Calculated properties

gaseous Hf(NMe2)(OH)⁻, doublet, anion of: (dimethylamido)(hydroxo)hafnium by ωB97X-D3(BJ) -> Hf partial atomic charge (Hirshfeld) -0.25 e, Hirshfeld charge of the dimethylamido group -0.41 e, charge on the hydroxy group from Hirshfeld population analysis -0.35 e, Hirshfeld N_α − N_β for the Hf atom 0.97, Hirshfeld spin on the dimethylamide ligand 0.03, Hirshfeld spin density on the hydroxide ligand 0.01
H⁺ release by C₆H₁₆NO₃⁺ in water to form its conjugate base C₆H₁₅NO₃, ligand, in any protonation state: triethanolamine by LC-ωPBE-D3(BJ)/SMD//B3LYP-D4 with no outer waters and a literature proton hydration energy (remark: the same calculation in ωB97M-V/SMD missed its lab check; the method's mean absolute error on like measurements is 3.8 log units) -> dissociation constant (pKa, 25 °C) 11.8
α-In₂Se₃ bilayer whose upper layer (4-fold side up) shifts laterally from BaCcB to CbAaC over an AbBcA lower layer (4-fold side down), biaxial strain of -2%, stacking sequence read from the bottom up, capital letters denote anions by LDA (remark: the same calculation in r2SCAN+rVV10 missed its lab check; a layer's own planes slip at some shifts, so it may keep its form only by symmetry) -> Frenkel–Kontorova width of a shear-type domain wall 3.39 nm
gas-phase reaction e + TiF₂(OH)₂ → TiF(OH)₂ + F⁺ + 2e by B2GP-PLYP-D3(BJ)//ωB97X-D3(BJ) (remark: not checked against measurements) -> reaction threshold energy from thermochemistry at 0 K 23.12 eV
β-Si₃N₄(0001) with 6.0 NH₂/nm² and 6.0 NH/nm², band of the scissor of NH2 bonded to two Si (one mode per cell) at the reacting site after the step N-H* + MoF6 → N-MoF5* + HF, in-plane cell area of 1.5 nm² by PBEsol (remark: not checked against measurements; the product may have lower forms) -> out-of-plane IR intensity per cell 11 km/mol
ZB gallium(III) arsenide, Va_Ga, charge -2, spin 1/2, about C3v symmetry, nucleus: Ga with 4 As at 2.45 to 2.48 Å, 2.45 Å from the atom with the most spin, mean of 3 alike by DD-PBE0 on HSE06 geometries (remark: sensitive to the k-mesh) -> N↑ − N↓ in the atom's Voronoi cell 0.016 electrons
gas-phase dissociative ionization e⁻ + TiCl(OMe)3 → Ti(OMe)3 + Cl⁺ + 2 e⁻ by r2SCAN-D4//ωB97X-D3(BJ) (remark: not checked against measurements) -> reaction threshold energy from thermochemistry at 0 K 17.59 eV
SrTiO₃ (perovskite, 4 f.u. cell, 1 Hf in place of Ti), -2% biaxially strained (110) layer, P1 symmetry, pseudocubic setting with a ≤ b, single domain, fixed cell at 0 K by r2SCAN+rVV10 with PBEsol's Born charges and ε∞ (remark: this method missed its lab check; for one orientation of the dopants; seems to include a switch that may be irreversible; the cell is polar, so this may be a frozen ferroelectric's response; r2SCAN+rVV10 missed a lab check of how strain shifts anatase's soft mode; omits the quantum motion that keeps real SrTiO3 non-polar) -> out-of-plane induced polarization at 1 MV/cm (softer sense) 30.69 μC cm⁻², energy stored per unit volume at a through-thickness field of 1 MV/cm of the softer polarity 2.28 J/cm³
bare NiSi (010) substrate (Pnma axes, b < a, c), surface Ni atom (bonded to H and 4 Si, and to B of the adsorbate; 0.3 Å above the adsorbate-free surface's top heavy atom; one of 2 alike) beside intact adsorbed B2H6, surface coverage 0.89 nm⁻² by PBEsol ΔSCF on r2SCAN+rVV10 geometries (remark: its lab check passed, but had no case like this; the thin slab distorts; the surface is metastable, as it has a lower form; its calibration, in a metal, may not carry over; at best metastable, as a reacted form is lower; a bond of the surface opens) -> E_B(Ni 2p3/2) (E_F = 0, calibrated to one experimental line) 852.97 eV
gas-phase reaction SnH3(NEt2) → SnH2 + HNEt2 by transition-state theory on PBE0-D3(BJ) (remark: not checked against measurements) -> log10[k∞(200 °C)/s⁻¹] -6.0, log10[k∞(300 °C)/s⁻¹] -2.6, log10[k∞(400 °C)/s⁻¹] -0.2
bare (110) face of tungsten, reaction Ta(NtBu)(NMe2)3 → C10H26N4Ta* + H* (by C-H scission; Ta(NtBu)(NMe2)3 = (tert-butylimido)tris(dimethylamido)tantalum) at a full inhibitor layer of aniline (bound by aniline → C6H6N* + ½ H2; 2.0 per nm²), 1.48 nm² slab cell, gas phase at 10 Pa by transition-state theory on optB88-vdW//r2SCAN+rVV10 (remark: not checked against measurements; with estimated vibrations) -> Arrhenius activation energy E_a with the adsorbed state as initial state, T = 250 °C 0.43 eV, log10 of the rate constant from the adsorbed state in s⁻¹ at 250 °C 5.0, log10 of the rate constant of the reverse reaction in s⁻¹ at 250 °C 5.9, log10 of the reaction probability per impingement at T = 250 °C -3.7
copper dialuminide (I4/mcm, tetragonal), free-standing [100] nanowire (d = 0.6 nm), 12 atoms/cell, cell formula Al₈Cu₄ by r2SCAN -> proportion of bulk bonds up to 3.06 Å long missing from the unrelaxed as-cut structure 42 %, fraction of undercoordinated atoms in the ideal bulk-cut structure 92 %
Ta (Im-3m), Co migration by the vacancy mechanism, on Ta's site, paired with a vacancy of Ta by RPBE on r2SCAN geometries -> magnetic moment of Co in the lowest-energy state 0.0 μ_B
zinc-blende BP (F-43m), Ta on B's site, neutral, 2 unpaired electrons by r2SCAN -> Ta off-site displacement Δr 0.00 Å
4H-silicon carbide, Rhᵢ, net magnetization 1 μB (q = +2), 2 μB (q = +1) by HSE06 (remark: the spin is unsure) -> offset ΔQ of the potential energy curve minima for charge states +2 and +1 1.20 amu^½ Å, largest atomic displacement between the +2 and +1 charge states 0.08 Å
Cl interstitial in amorphous In-Ga-Zn-O (In:Ga:Zn = 2:1:2), at a site where it rests at charge -1 as a chloride ion, with Cl bonded to Zn at 2.53 Å, In at 2.57 Å, Zn at 2.66 Å, Fermi level at the conduction band minimum, against ½Cl2 by HSE06 (remark: a learned potential made the glass; not checked against measurements; one site in one model) -> ΔE_f (charge -1) -0.38 eV
gas-phase bond cleavage in IrClBr₂⁻ yielding IrClBr + Br⁻ by ωB97M-V//ωB97X-D3(BJ) (remark: not checked against measurements; a ground state's spin is unsure) -> E_diss at 0 K 2.13 eV
molybdenum (Im3̄m, cubic), F interstitial at the 1/2⟨111⟩ edge dislocation, b = 1/2⟨111⟩, line direction ⟨112⟩, slip plane (110), defect spacing of 7.7 Å along the line by PBEsol -> shortest bond length of F at the dislocation core 2.13 Å, Loewdin partial charge of the fluorine atom at the dislocation core -0.40 e, distance from the dislocation core center to the most stable site 1.9 Å, excess Voronoi volume of the lowest-energy site, evaluated in the undecorated dislocation core 6.5 %
dissociative attachment process e + CFClI → Cl⁻ + CFI in the gas phase by B2GP-PLYP-D3(BJ)//ωB97X-D3(BJ) (remark: not checked against measurements) -> reaction threshold energy from thermochemistry at 0 K -0.76 eV
hydroxylated monoclinic ZrO₂(1̄11) facet bearing 4.5 bridging OH groups per square nanometer, reaction O-H* + Hf(NMe2)4 → O-Hf(NMe2)3* + HNMe2 (Hf(NMe2)4 = tetrakis(dimethylamido)hafnium) at a full inhibitor layer of butanal (bound by butanal + H* → C4H9O*; 3.0 per nm²), A = 1.33 nm² per cell by rev-vdW-DF2//r2SCAN+rVV10 (remark: not checked against measurements; the separated products may be too high) -> net reaction energy with reactants and products at infinite separation -0.62 eV
H₂O(ads) → OH(ads) + H(ads) on Ru(0001) at an O precoverage of 11.8 nm⁻², in-plane cell area 1.02 nm² by harmonic transition-state theory on RPBE//rev-vdW-DF2 -> log10 of the reverse rate constant in s⁻¹ at 300 °C, per site at unit coverages 9.9, common logarithm of the reaction probability per surface collision from the gas phase at 300 °C, layer blocking not included -10.5
bare C54-phase TiSi₂(001), reaction HfCl4 → HfCl3* + Cl*, 1.57 nm² slab cell, gas phase at 10 Pa by transition-state theory on optB88-vdW//r2SCAN+rVV10 (remark: r2SCAN+rVV10 missed its lab check on sticking probabilities; an unconfirmed saddle; other bonds change too; the product can fall back, so it assumes a further step that takes 1 s; the product is barely a minimum; the saddle may be that of another motion; the slab has a lower form; with estimated vibrations) -> log10 of net reaction events per site per second at 150 °C, disregarding competing reactions -0.6, log10 of net reaction events per site per second at 250 °C, disregarding competing reactions -0.4, log10 of net reaction events per site per second at 350 °C, disregarding competing reactions -0.3, log10 of net reaction events per site per second at 450 °C, disregarding competing reactions -0.2
an isolated pair of neutral Si and Ge atoms, lowest electronic state found, spin-unrestricted by scalar-relativistic r2SCAN -> expectation value of the S² operator with the atoms 1.8 Å apart 2.01, expectation value of the S² operator with the atoms 2 Å apart 2.01
InGaZnO₄ (amorphous, low density, 4.75 g/cm³), O atom (bonded to 2 Ga and 1 Zn; 3.91 Å from the defect) at an O vacancy holding one H (charge -1; as H on metal; the missing O was bonded to 1 Ga and 3 Zn; nearest metals Ga at 1.7 Å, Zn at 1.8 Å, Zn at 2.1 Å, Ga at 3.7 Å and In at 3.7 Å) by HSE06 on r2SCAN geometries (remark: such values missed their lab check; a learned potential made the glass; it may ionize in a larger cell; metals trap two of the electrons, and in HSE06 such forms are almost never as stable as charge +1) -> ¹⁷O quadrupolar coupling constant C_Q -4.27 MHz